With r²SCAN, we obtain for Y2Fe3Si [P6_3/mmc] a volume of 17 Å3/atom.

Calculations on chalcopyrite CuInSe2 with r²SCAN yield a ρ of 5.69 g/cm3, a decomposition energy ΔEd (compound minus competing phases) of -36 meV atom⁻¹ and a cohesion energy of 3.40 eV/atom. In the lab, it shows a density of 5.77 g/cm³ (chalcopyrite) and a cohesive energy of 3.239 eV per atom (mass spectrometry).

With r2SCAN+U, we obtain for LiFe3O6 [P-31m] (remark: the magnetic order is undecided) a net magnetization of 0.0 Bohr magnetons per atom.

With GGA-PBE, we obtain for Lu3Se4Cl [Cc] a ρ of 6.49 g/cm3, a decomposition energy ΔEd (compound minus competing phases) of 71 meV atom⁻¹ and a cohesion energy of 4.87 eV/atom.

Calculations on Sr3Mn2O8 [Imm2] with r2SCAN+U yield a ρ of 4.50 g/cm3 and a decomposition energy ΔEd (compound minus competing phases) of 93 meV atom⁻¹.

Calculations on Mn5Si3 [P6_3/mcm] with GGA-PBE yield a ρ of 6.46 g/cm3, a decomposition energy ΔEd (compound minus competing phases) of 48 meV atom⁻¹, a cohesion energy of 4.48 eV/atom and an electronic density of states at the Fermi level N(EF) of 0.93 per eV per atom. Experimentally, it has a density of 6.02 g/cm³ (X-ray).

Calculations on LaPaOF5 [Amm2] with r²SCAN yield a ρ of 7.60 g/cm3, a decomposition energy ΔEd (compound minus competing phases) of 50 meV atom⁻¹ and a cohesion energy of 6.41 eV/atom.

Calculations on AcPaO4 [R-3m] with r2SCANh yield a theoretical E_gap of 4.5 eV.

Calculations on GeAs2O4F2 [P-1] with GGA-PBE yield an enthalpy of formation of -1.6 eV/atom.

With r²SCAN, we obtain for W2Ge [I4/mcm] a net magnetization of 0.0 Bohr magnetons per atom.

Calculations on CeCu3Ru4O12 [Im-3] with r2SCAN+U yield a volume of 10 Å3/atom.

With r2SCAN+D3, we obtain for Sc2ZrS5 [C2/m] a ρ of 3.22 g/cm3 and a decomposition energy ΔEd (compound minus competing phases) of 24 meV atom⁻¹.

Calculations on FeO [C2/c] with r2SCANh yield a net magnetization of 0.0 Bohr magnetons per atom.

With G₀W₀@r2SCAN, we obtain for Sc(SO4)Br [Pnma] an offset of the lowest direct bandgap above the fundamental bandgap in one-shot GW before excitonic corrections of 0.00 eV.

Calculations on Gd3Mn7Bi10 [R-3m] with r2SCAN+rVV10 yield a volume of 26 Å3/atom.

With r²SCAN, we obtain for NaCu4S4 [P2/c] a volume of 19 Å3/atom.

With r2SCAN+U, we obtain for VHPO4 [Cmcm] a volume of 9 Å3/atom.

Calculations on RbAl(OH)4 [I-4] with r2SCAN+rVV10 yield a ρ of 2.55 g/cm3 and a cohesion energy of 4.31 eV/atom.

With GGA-PBEsol, we obtain for SmBiPo [Pnma] a Hubbard-I f-to-conduction-band excitation energy of 6.4 eV.

Calculations on TiBr2F [Immm] with r2SCAN+U+rVV10 yield a volume of 23 Å3/atom.

Calculations on Ba2PbTeO6 [C2/m] with HSE yield a theoretical E_gap of 3.1 eV.

Calculations on CdGeN2 [I-42d] with GGA-PBEsol yield a ρ of 6.82 g/cm3.

Calculations on V4SiSb2 [I4/mcm] with GGA-PBE yield a net magnetization of 0.0 Bohr magnetons per atom.

Calculations on FeSbSe [Pmn2_1] (double counting: fixed, kelvin: 600) with PBEsol+DMFT at 600 K with a fixed double counting, paramagnetic yield a DMFT bandgap Eg in the PM phase of 0.0 eV, a ratio of the DMFT effective mass to the band mass of 2.4, a γ_DMFT per f.u. of 25.0 mJ/(mol K²), a largest dynamically screened local magnetic moment along a single axis in the paramagnetic phase (DMFT) of 0.9 Bohr magnetons and a max. local √⟨m_z²⟩ (DMFT) of 1.90 Bohr magnetons.